Simulation summary

compound & symmetry & case & theory & result \\
\hline
SrMgRh4 & No. 216 & Cu-on-Rh substitution, 25% Cu-doped & DFT-r2SCAN & unit-cell parameter a 7.433 Å; mean distance between the dopant and its 6 nearest neighbours 2.589 Å; relative change in volume per atom -2.176 % \\
Co2Ru4Ge2Si & No. 38 & - & optPBE-vdW & density of electronic states g(E) within roughly 0.4 eV on either side of the Fermi level 1.143 states/eV per atom; electron spin polarization in an energy window around E_F -30.96 %; largest on-site spin moment 1.532 μ_B \\
(1 1 0)-oriented Sr2Sn2Bi surface & No. 65 & 8.7 Å slab & r²SCAN+SOC & density of electronic states g(E) within roughly 0.2 eV on either side of the Fermi level 0.579 states/eV per atom \\
In8Bi4SeS3 & No. 21 & - & DFT-PBEsol & volume per atom 26.3 Å³/atom \\
PaO2 & Fm-3m & (110) surface, 9.5 Å film & DFT-PBEsol & density of electronic states g(E) within roughly 0.2 eV on either side of the Fermi level 1.259 states/eV per atom \\
ZrTaCoSi2 & I-4m2 & (100) surface, 3.8 Å film & DFT-PBEsol & density of electronic states g(E) within roughly 0.2 eV on either side of the Fermi level 0.959 states/eV per atom; largest on-site spin moment 0.000 μ_B \\
(0 1 0)-oriented GaAlAsSb surface & No. 25 & 10.5 Å slab & DFT (LDA) & valence band maximum below the vacuum level 4.92 eV \\
DyMn2Ge2 & I4/mmm & - & DFT-HSE06 & net magnetization 2.47 Bohr magnetons per atom \\
Zr2TiCN2 & P3m1 & Mo substituting for Zr (next to 3 C and 3 N), 25% Mo & MGGAC & density of electronic states g(E) within roughly 0.4 eV on either side of the Fermi level 0.362 states/eV per atom \\
TaRu2Rh & No. 123 & neutral Rh-on-Ta antisite, simulation box of 32 atoms & DFT-r2SCAN & average outward displacement of the defect's nearest neighbors -0.042 Å; largest atomic shift in the host crystal 0.048 Å \\
Zr2Si & No. 140 & Re-on-Si substitution, 12.5% Re-doped & DFT-PBEsol & density of electronic states g(E) within roughly 0.4 eV on either side of the Fermi level 0.769 states/eV per atom \\
La2Mn2CGe2 & C2/m & (010) surface, 6.1 Å film & HISS & density of electronic states g(E) within roughly 0.2 eV on either side of the Fermi level 0.248 states/eV per atom; electron spin polarization in an energy window around E_F 28.70 %; largest on-site spin moment 3.413 μ_B \\